Calculated properties

Q: What does PBEsol (partly with r2SCAN force constants) + T-matrix and Boltzmann transport give for a Pt_Ga center in rhombohedral ZnInGaO4 in R3m (ordered cell, neutral defect with 1 unpaired spin, defect density 1e20 cm⁻³) (remark: the same calculation in r2SCAN missed its lab check; leaves out scattering by the defect's spin or reorientation; the real, disordered material conducts heat much less well)?
A: The mean defect scattering rate of 0.5 THz phonons is 0.13 ns⁻¹, the mean defect scattering rate of 1 THz phonons is 3.8 ns⁻¹, the mean defect scattering rate of 1.5 THz phonons is 110 ns⁻¹, the mean defect scattering rate of 2 THz phonons is 100 ns⁻¹, the mean defect scattering rate of 3 THz phonons is 62 ns⁻¹ and the mean defect scattering rate of 4 THz phonons is 64 ns⁻¹.

Q: What does r2SCAN+rVV10 give for the band of the rock of NH2 bonded to Ga (the lower in wavenumber of 2 such; one mode per cell) at the reacting site after the step N-H* + HfCl4 → N-HfCl3* + HCl on GaN(10-10), with one NH2 on each top Ga and one H on each top N (1.0 nm² cell) (remark: the product may have lower forms)?
A: The ω_harm is 793 cm-1 and the harmonic wavenumber after deuteration (H → D) is 590 cm-1.

Q: What does rev-vdW-DF2 give for Ir(C2H4) adsorbed on Ir(111) already carrying 5.8 N adatoms per square nanometre (1.03 nm² surface supercell)?
A: The shortest bond from adsorbate Ir to surface Ir is 2.64 Å, the longest intra-adsorbate Ir-C bond length is 2.15 Å, the internal C-H bond length of the adsorbate is 1.09 Å and the C–C bond length in the adsorbate is 1.42 Å.

Q: What does harmonic transition-state theory on RPBE//rev-vdW-DF2 give for SiHCl3* → SiHCl2* + Cl* on Br-precovered, Si-terminated tetragonal WSi2(112) (6.4 Br/nm²) (1.24 nm² surface supercell) (remark: the surface itself rearranges; the layer has a lower arrangement that the search missed; the barrier may be too high, as the path starts above the reactants' lowest state; the layer rearranges into a higher form than its reference, and a lower one may exist; the reactant is unbound in this method, so this means little)?
A: The log10 of the forward rate constant in s⁻¹ at 200 °C is -23.0, the log10 of the forward rate constant in s⁻¹ at 300 °C is -16.9 and the log10 of the forward rate constant in s⁻¹ at 400 °C is -12.7.

Task: estimate the harmonic transition-state theory on RPBE//rev-vdW-DF2 result for the surface reaction SiHCl3(ads) → SiHCl2(ads) + Cl(ads) on Ni/Si-terminated NiSi(111) initially covered with CH2CHCH2 at 1.7 per nm² (1.16 nm² surface supercell) (remark: any barrier to entering the layer is left out; the saddle is mainly another motion than the bond's breaking).
Answer: log10 γ (reaction probability per gas-phase collision with the surface, no blocking by the layer, 300 °C) -12.3

Q: What does PBEsol on HSE06 geometries give for a Ti_Si-P_Si pair in 4H-SiC in P63mc (4H polytype, charge 0, spin 1/2, on the quasi-cubic site of Si and the quasi-cubic site of Si, about C1 symmetry, nucleus: Si with 4 C at 1.85 to 1.91 Å, 3.17 Å from the atom with the most spin)?
A: The Voronoi spin population of the atom is 0.018 electrons.

Task: estimate the PBEsol on HSE06 geometries result for a Ti_Zr-C_O pair in monoclinic ZrO2 in P21/c (charge +1, spin 1/2, on the O site with 3 Zr at a mean 2.09 Å, about C1 symmetry, nucleus: Zr with 7 O at 2.03 to 2.38 Å, 3.16 Å from the atom with the most spin) (remark: not checked against measurements; this charge is never the stable one).
Answer: C_Q(⁹¹Zr) -42.2 MHz

Q: What does LAK on r2SCAN geometries give for a Ga atom (bonded to 5 O; 2.74 Å from the defect) at two interstitial H from a split H2 (charge 0; as one H on metal and a hydroxyl; the metals nearest to either H are In at 1.9 Å, Zn at 2.4 Å, Zn at 2.4 Å, Zn at 2.5 Å and Zn at 2.5 Å) in amorphous In-Ga-Zn-O (In:Ga:Zn = 2:1:2) (remark: such values missed their lab check; a learned potential made the glass)?
A: The C_Q(⁷¹Ga) is 12.0 MHz.

Q: What does r2SCAN-D4//ωB97X-D3(BJ) give for the gas-phase ligand-exchange pathway from SiH3N(CH3)2 + In(CH3)3 to SiH2(CH3)(N(CH3)2) + InH(CH3)2 (remark: not checked against measurements)?
A: The ΔH_r(T = 298 K) is -29.0 kJ/mol.

Task: estimate the PBEsol on r2SCAN geometries result for Li diffusing by the vacancy mechanism in orthorhombic IrSi in Pnma (Si sublattice, paired with V_Si, lattice parameters b < a < c, rich limits at the elemental references or the onset of spontaneous vacancy formation, other compounds not considered) (remark: the same calculation in r2SCAN missed its lab check; diffusion in real samples may be far faster).
Answer: E_a for diffusion, equilibrium c_v, Ir-rich 2.89 eV and E_a for diffusion, equilibrium c_v, Si-rich 4.34 eV

Q: What does r2SCAN+rVV10 give for vacancy-compensated Ba-doped Pca2₁ Hf0.5Zr0.5O2, Ba on 6.25% of cation sites and vacancies on 3.12% of O sites (film orientation (001), biaxial strain -2%, one Hf15Zr15Ba2O62 SQS, switching path: uniform, via Pbcm, oxygen through the cation planes) (remark: not checked against measurements)?
A: The energy barrier to polarisation reversal, ΔE_b is 114.3 meV per formula unit, the energy of the polarization-reversed state with respect to the starting state, for a fixed dopant arrangement is -0.6 meV per formula unit and the half the switched polarization along c is 57.7 μC/cm2.

Task: estimate the PBEsol on HSE06 geometries result for S on O's site next to a vacancy of O in alpha-quartz SiO2 in P3221 (charge +1, spin 1/2, about C1 symmetry, nucleus: O with 2 Si at 1.61 to 1.62 Å, 3.19 Å from the atom with the most spin) (remark: this charge is never the stable one).
Answer: ¹⁷O A_iso -14.1 MHz, ¹⁷O anisotropic hfi parameter (A∥ − a)/2 -1.75 MHz, e²qQ/h for ¹⁷O -5.16 MHz and Voronoi spin population of the atom 0.027 electrons

Q: What does PBEsol on HSE06 geometries give for a vanadium dopant on a Hf site in tetragonal HfSiO4 in I41/amd (charge 0, spin 1/2, about D2d symmetry, nucleus: V with 8 O at 2.05 to 2.17 Å, part of the defect and with the most spin)?
A: The Voronoi spin population of the atom is 0.993 electrons.

Task: estimate the RPBE on rescaled r2SCAN geometries result for cleavage through a sheet of In on Cu sites in the (111) plane of Cu in Fm-3m (9.04 In per nm² or 1 per 2 primitive cells of the plane, neutral cell, cut between atomic planes 2.06 Å apart) (remark: not checked against measurements).
Answer: relaxed cleavage energy (sum over both faces) 0.885 J m⁻²

Q: What does optB86b-vdW on r2SCAN geometries give for Re migration by the vacancy mechanism in ScAl in Pm-3m (starting from Re on Sc's site and a vacancy of Sc, whose lowest pair has Re moved to Al's site, rich limits set by the pure elements or spontaneous vacancies, ignoring other compounds) (remark: the same calculation in r2SCAN missed its lab check; diffusion in real samples may be far faster)?
A: The E_a for diffusion, equilibrium c_v, Sc-rich is 2.34 eV and the E_a for diffusion, equilibrium c_v, Al-rich is 1.39 eV.

Q: What does RPBE//rev-vdW-DF2 give for the reaction Ru(Me-amd)2(CO)2* → Ru(Me-amd)(CO)2* + Me-amd* on Ru(10-15) precovered with 5.9 CH3 per nm² (1.69 nm² cell, Me-amd: N,N'-dimethylacetamidinate) (remark: the layer rearranges into a higher form than its reference, and a lower one may exist; the search may have missed a lower arrangement of the layer; the reactant is unbound in this method, so this means little; the top lies below the separated reactants or products)?
A: The E_a from the adsorbed reactant is -0.05 eV.